Crystal & Space group & Theory & N(E) within ~0.2 eV of E_F [states/eV per atom] \\
\hline
ZrNbSiGe & Pmm2, No. 25 & r2SCAN & 0.458 \\